monoclinic RbSe2IO8 (space group C2/m, no. 12) by DFT (r2SCAN) → hole mass along the b-axis 3.6 mₑ, mh* (4° from a) 5.4 mₑ
BiRh(SeO3)3 (space group P212121) by DFT (r2SCAN) → hole mass along the b-axis 11 mₑ, hole effective mass along the c axis 21 mₑ, hole effective mass along a 26 mₑ
monoclinic RuKCsF6 (space group Cm, no. 8) by DFT (r2SCAN) → hole mass along the b-axis 8.6 mₑ
Rb3LiSe2 (space group Ibam) by r²SCAN+rVV10 → hole effective mass along the c axis 1.1 mₑ, hole effective mass along a 5.2 mₑ, hole mass along the b-axis 15 mₑ
tetragonal trithallium lead pentabromide (Tl3PbBr5) (space group P41, no. 76) by r²SCAN+rVV10 → hole effective mass in the ab plane 3.3 mₑ, hole effective mass along the c axis 1.2 mₑ
monoclinic AlGa2Te3 (space group C2/m, no. 12) by r²SCAN+rVV10 → mh* (4° from a) 0.30 mₑ, hole mass along the b-axis 1.1 mₑ, effective hole mass along a direction tilted 4° from the normal to the a–b plane 3.5 mₑ
rhombohedral V2Mg2BaO8 (space group R-3, no. 148) by DFT (r2SCAN) → hole effective mass in the ab plane 4.8 mₑ, hole effective mass along the c axis 3.0 mₑ
monoclinic BiAg5O4 (space group P21/c, no. 14) by DFT (r2SCAN) → hole mass along the b-axis 1.2 mₑ, effective hole mass along a direction tilted 12° from the normal to the a–b plane 4.0 mₑ, mh* (12° from a) 5.6 mₑ
monoclinic MoK2Br4Cl2 (space group C2/m, no. 12) by r²SCAN+U+rVV10 → mh at 10° to the (100) plane normal 1.7 mₑ, hole effective mass at 10° from the c axis 3.9 mₑ, hole mass along the b-axis 4.0 mₑ
monoclinic KZrF5·H2O (space group P21/c, no. 14) by DFT (r2SCAN) → hole mass along the b-axis 17 mₑ, mh at 9° to the (100) plane normal 45 mₑ
LiTbSe2 (space group R-3m) by DFT (r2SCAN) → hole effective mass in the ab plane 1.9 mₑ, hole effective mass along the c axis 0.35 mₑ
orthorhombic AuCs3Cl2 (space group Immm, no. 71) by r²SCAN+rVV10 → hole mass along the b-axis 0.54 mₑ, hole effective mass along a 2.4 mₑ
rhombohedral CoSr4O6 (space group R-3c, no. 167) by r²SCAN+U → hole effective mass in the ab plane 2.8 mₑ, hole effective mass along the c axis 2.4 mₑ
LiDyO2 (space group Pnma) by DFT (r2SCAN) → hole mass along the b-axis 3.3 mₑ, hole effective mass along a 3.5 mₑ, hole effective mass along the c axis 5.7 mₑ
trigonal MgNaSbCl6 (space group P-31c, no. 163) by r²SCAN+rVV10 → hole effective mass in the ab plane 5.6 mₑ, hole effective mass along the c axis 25 mₑ
tetragonal zinc aluminum selenide (ZnAl2Se4) (space group P-42m, no. 111) by DFT (r2SCAN) → hole effective mass in the ab plane 0.69 mₑ, hole effective mass along the c axis 2.3 mₑ
CoFeSe2 (space group P-4m2) by r²SCAN+rVV10 → hole effective mass in the ab plane 1.2 mₑ, hole effective mass along the c axis 1.8 mₑ
monoclinic Nb2Nd4Na2K2O13 (space group C2/c, no. 15) by DFT (r2SCAN) → hole mass along the b-axis 1.5 mₑ, hole effective mass along the c axis 14 mₑ
tetragonal RuK3O4F (space group I4/mcm, no. 140) by DFT (r2SCAN) → hole effective mass in the ab plane 40 mₑ
monoclinic C10H6Cd2O10 (space group C2/c, no. 15) by r²SCAN+rVV10 → hole effective mass at 11° from the c axis 16 mₑ, hole mass along the b-axis 26 mₑ, mh at 11° to the (100) plane normal 47 mₑ
monoclinic PtBa8Si2O14 (space group C2/m, no. 12) by DFT (r2SCAN) → hole mass along the b-axis 4.7 mₑ, effective hole mass 24° away from the [101] direction 29 mₑ
AlPo (space group P63/mmc) by r²SCAN+rVV10 → hole effective mass in the ab plane 1.1 mₑ, hole effective mass along the c axis 0.11 mₑ
rhombohedral LaAg2NaCl6 (space group R-3, no. 148) by r²SCAN+rVV10 → hole effective mass in the ab plane 8.4 mₑ
Ba3LaAl2O8 (space group P2/c) by DFT (r2SCAN) → effective hole mass 7° away from the [10−1] direction 6.2 mₑ, effective hole mass 25° away from the [101] direction 10 mₑ, hole mass along the b-axis 22 mₑ